FeCo3Ga4 [P4/mmm, No. 123], Al atom occupying a Ga lattice site (Al_{Ga}) (next to 4 Co and 4 Fe), 25% Al doping | HSE12 | density of states within about 0.4 eV of the Fermi level 0.233 states/eV per atom | spin polarisation near the Fermi level -27.66 % | net spin moment of the cell 6.757 μB | largest spin moment on one atom 2.706 μB
VMo2TaS8 [Pmm2, No. 25], Nb atom occupying a Mo lattice site (Nb_{Mo}) (site 2 of 2), substituted fraction x = 1/4 | r2SCAN+rVV10 | density of states within about 0.4 eV of the Fermi level 0.505 states/eV per atom
Zr3C2 [R-3m, No. 166], neutral H in an interstitial position (H_{i}), 35-atom host supercell | AM05 | density of states within about 0.4 eV of the Fermi level 0.530 states/eV per atom
HfMoGe [P31m, No. 157], Sc atom occupying a Hf lattice site (Sc_{Hf}), substituted fraction x = 1/9 | r2SCAN+SOC | density of states within about 0.4 eV of the Fermi level 0.816 states/eV per atom
Ge3Si11C2 [P1, No. 1], B atom occupying a C lattice site (B_{C}) (next to 4 Si), substituted fraction x = 1/4 | DFT (r2SCAN) | density of states within about 0.4 eV of the Fermi level 0.092 states/eV per atom
LaTa4O12 [Im-3m, No. 229], Nb atom occupying a Ta lattice site (Nb_{Ta}), substituted fraction x = 1/8 | HISS+SOC | density of states within about 0.4 eV of the Fermi level 0.268 states/eV per atom
K2NbSnO6 [Fm-3m], Ta substituting for Nb, 1 in 4 | DFT (r2SCAN) | density of states within about 0.4 eV of the Fermi level 0.491 states/eV per atom
Sc3NiAu2 [P-3m1, No. 164] | HISS | density of states within about 0.4 eV of the Fermi level 0.495 states/eV per atom
Sc6RuBi2 [P-62m, No. 189], neutral Bi vacancy (V_{Bi}), 27-atom host supercell | BEEF-vdW | density of states within about 0.4 eV of the Fermi level 1.105 states/eV per atom
Ti2Rh [I4/mmm], Zn substituting for Rh, 1 in 9 | r2SCAN+SOC | density of states within about 0.4 eV of the Fermi level 0.590 states/eV per atom
PdNiGe [P4/nmm, No. 129], Fe atom occupying a Ni lattice site (Fe_{Ni}), 25% Fe doping | DFT (LDA) | density of states within about 0.4 eV of the Fermi level 0.560 states/eV per atom | spin polarisation near the Fermi level -46.59 % | net spin moment of the cell 1.141 μB | largest spin moment on one atom 1.177 μB
IrRhCo2 [I-4m2, No. 119], neutral Co on the Ir site (Co_{Ir}), 36-atom host supercell | DFT (r2SCAN) | density of states within about 0.4 eV of the Fermi level 1.107 states/eV per atom | spin polarisation near the Fermi level -27.10 % | net spin moment of the cell 47.03 μB | largest spin moment on one atom 2.139 μB
LaYAgZn [P4mm], neutral Ag interstitial, 32-atom cell | SOGGA | density of states within about 0.4 eV of the Fermi level 0.881 states/eV per atom
HfTiAl4 [F-43m, No. 216], Zn atom occupying an Al lattice site (Zn_{Al}), substituted fraction x = 1/32 | DFT (PBEsol) | density of states within about 0.4 eV of the Fermi level 0.423 states/eV per atom
AuSn3Te4 [R3m, No. 160], neutral C in an interstitial position (C_{i}), 32-atom host supercell | DFT (r2SCAN) | density of states within about 0.4 eV of the Fermi level 0.385 states/eV per atom
Ti2AgAl3 [R-3m, No. 166] | PBEsol+SOC | density of states within about 0.4 eV of the Fermi level 0.888 states/eV per atom | largest spin moment on one atom 0.183 μB | largest orbital moment on one atom, in size 0.003 μB